Cu2HfSeS2 (space group C2/m) by r²SCAN → valence-band separation Ev1 − Ev2 0.07 eV
C6HCl6N (space group Pbcm) by r2SCAN+rVV10 → valence-band separation Ev1 − Ev2 0.00 eV
ordered ZnSe0.2S0.8 (space group P3m1) by r²SCAN → valence-band separation Ev1 − Ev2 0.00 eV
C13H9N2O3ReS (space group P-1) by r2SCAN+rVV10 → valence-band separation Ev1 − Ev2 0.00 eV
LiSr2NH2 (space group Pnma) by r²SCAN → valence-band separation Ev1 − Ev2 0.00 eV
RbAgPb2Br6 (space group R3) by r2SCAN+rVV10 → valence-band separation Ev1 − Ev2 0.19 eV
C10H10O4 (space group P-1) by r2SCAN+rVV10 → valence-band separation Ev1 − Ev2 0.13 eV
BaCuAs (space group I41md) by r2SCAN+rVV10 → valence-band separation Ev1 − Ev2 0.30 eV
K2ZnSb(SH)S3 (space group P-1) by r²SCAN → valence-band separation Ev1 − Ev2 0.00 eV
Ac2CdOsO8 (space group P-1) by r²SCAN → valence-band separation Ev1 − Ev2 0.08 eV
BaSrAsI (space group R3m) by r2SCAN+rVV10 → valence-band separation Ev1 − Ev2 0.00 eV
SrCa(OH)2Cl2 (space group P3m1) by r²SCAN → valence-band separation Ev1 − Ev2 0.00 eV
antiperovskite K3OBr by r2SCAN+rVV10 → valence-band separation Ev1 − Ev2 0.00 eV
RbAcS2 (space group R-3m) by r2SCAN+rVV10 → valence-band separation Ev1 − Ev2 0.00 eV
AgBi2TaO6 (space group P21/c) by r²SCAN → valence-band separation Ev1 − Ev2 0.00 eV
Rb4Tb3BiS8 (space group R-3m) by r2SCAN+rVV10 → valence-band separation Ev1 − Ev2 0.38 eV
CsTlSc2S4 (space group P-6m2) by r²SCAN → valence-band separation Ev1 − Ev2 0.45 eV
ScTaSi2O8 (space group I-4m2) by r²SCAN → valence-band separation Ev1 − Ev2 0.24 eV
TlAuI3 (space group C2/m) by r2SCAN+rVV10 → valence-band separation Ev1 − Ev2 0.12 eV
RTA (RbTiO(AsO4)) by r²SCAN → valence-band separation Ev1 − Ev2 0.00 eV
RbSn2Br5 (space group I4/mcm) by r2SCAN+rVV10 → valence-band separation Ev1 − Ev2 0.00 eV
C36H30As2N2O4Pd (space group P-1) by r2SCAN+rVV10 → valence-band separation Ev1 − Ev2 0.00 eV
AgInS2 (space group R-3m) by r²SCAN → valence-band separation Ev1 − Ev2 0.36 eV
C11H12Br2N2Pd (space group P-1) by r2SCAN+rVV10 → valence-band separation Ev1 − Ev2 0.09 eV
Y2TeO6 (space group P321) by r²SCAN → valence-band separation Ev1 − Ev2 0.02 eV
Cs3InGa8 (space group I-4m2) by r²SCAN → valence-band separation Ev1 − Ev2 0.39 eV
MoS2 (space group P63/mmc) by r2SCAN+rVV10 → valence-band separation Ev1 − Ev2 0.46 eV
Na2SnGeO4 (space group Pmn21) by r²SCAN → valence-band separation Ev1 − Ev2 0.00 eV
CaMg6ZnO8 (space group P4/mmm) by r²SCAN → valence-band separation Ev1 − Ev2 0.04 eV
Ba2InGaO5 (space group Imma) by r²SCAN → valence-band separation Ev1 − Ev2 0.52 eV
Rb2HgCdCl6 (space group I4/m) by r2SCAN+rVV10 → valence-band separation Ev1 − Ev2 0.06 eV
P4N4Br8 (space group P42/n) by r2SCAN+rVV10 → valence-band separation Ev1 − Ev2 0.00 eV